crystal	space group	case	functional	remark	result
Pd3 Pt4	Immm	-	GGA-PBEsol	-	D(E) averaged from about 0.2 eV below to about 0.2 eV above E$_F$ 1.911 states/eV per atom; Hill-averaged shear modulus G$_H$ 64.49 GPa; aggregate Young's modulus Y (VRH) 178.3 GPa; Poisson's ratio ν$_H$ in the Hill approximation 0.382; longitudinal sound velocity v$_l$ (polycrystalline) 4.383 km/s; transverse elastic wave velocity in the polycrystal 1.913 km/s
Cu1 Rh5(110)	C2/m	film thickness 10.2 Å	AM05	-	D(E) averaged from about 0.2 eV below to about 0.2 eV above E$_F$ 1.737 states/eV per atom
TiNi4Cu3	I4/mmm	(100) surface, 9.1 Å film	r²SCAN	-	D(E) averaged from about 0.2 eV below to about 0.2 eV above E$_F$ 0.615 states/eV per atom
S3 Zr2(010)	C2/m	film thickness 5.4 Å	HSE	-	D(E) averaged from about 0.2 eV below to about 0.2 eV above E$_F$ 0.237 states/eV per atom
Cu2 Ge2 Ni3(0001)	R$\bar{3}$m	film thickness 12.3 Å	optPBE-vdW	-	D(E) averaged from about 0.2 eV below to about 0.2 eV above E$_F$ 0.433 states/eV per atom
SrLa5Ag6	Cmmm	(100) surface, 8.0 Å film	GGA-PBEsol	-	D(E) averaged from about 0.2 eV below to about 0.2 eV above E$_F$ 1.042 states/eV per atom
Mn3 Sb2(10$\bar{1}$1)	R$\bar{3}$m	film thickness 13.4 Å	GGA-PBEsol	doubtful	D(E) averaged from about 0.2 eV below to about 0.2 eV above E$_F$ 0.587 states/eV per atom; spin polarization near E$_F$ 21.71 %; largest on-site spin moment 2.614 μB
Bi1 C2 In1 Nb4	P$\bar{6}$m2	-	HSE	-	D(E) averaged from about 0.2 eV below to about 0.2 eV above E$_F$ 0.351 states/eV per atom